First-principles data

[PET-OMat-S (machine-learned potential)] tetragonal intermetallic Y4Au3Zn in No. 123: average volume per atom = 23.2 A^3/atom